Computed values

Compound, Space group, Case, Method, Remark, Result
platinum thallium silicide (Pt5TlSi), "P4/mmm, #123", -, DFT (r2SCAN), -, bulk elastic modulus 207 GPa
intermetallic Sc2Mo, "P4/nmm, #129", -, DFT (r2SCAN), -, G 46 GPa; modulus of elasticity 115 GPa
barium copper indium sulfide (BaCuInS3), "Cmcm, #63", -, DFT (r2SCAN), -, net spin moment 0.00 μ_B/atom
cesium copper oxide (CsCuO), "I4/mmm, #139", -, r2SCAN+rVV10, -, density 4.95 g cm⁻³; signed distance to the hull of all other phases (positive above) -52 meV/atom; energy of cohesion 3.68 eV per atom
barium gallium arsenide (Ba3GaAs3), "Cmce, #64", elements: metals, r2SCAN+rVV10, another defect is cheaper, lowest energy change on exchanging the positions of two dissimilar atoms 3.13 eV
Zn2Mn3O8, P4332, -, DFT (r2SCAN), -, G 60 GPa; modulus of elasticity 161 GPa
rhenium monosilicide (ReSi), "P4/nmm, #129", (101) surface, DFT (r2SCAN), -, surface energy γ 2.32 J/m^2
ZrIrGe, Pnma, -, DFT (r2SCAN), -, bulk elastic modulus 200 GPa
molybdenum triboride (MoB3), "R-3m, #166", Ta in dilute solid solution, DFT (r2SCAN), -, solution energy of Ta -2.31 eV; enthalpy of solution of Ta at saturation 0.10 eV; lattice volume change per dissolved tantalum atom 2.3 Å³
zinc beryllium selenide (ZnBe2Se3), "Cc, #9", point defect Ge_Zn, the study of a defect in HSE06 (with r2SCAN's lattice and size correction), -, "HSE06 donor ionization energy 2.08 eV; HSE06 defect acceptor level above the VBM 3.23 eV; HSE06 trap depth of the deepest defect level, relative to the nearest band edge 1.44 eV"
intermetallic Y2IrAl8 (113) surface, "P4/mmm, #123", -, DFT (r2SCAN), -, work function φ 4.24 eV
CdAl2GeN4 (110) surface, "Pmn2_1, #31", -, DFT (r2SCAN), -, surface energy γ 1.80 J/m^2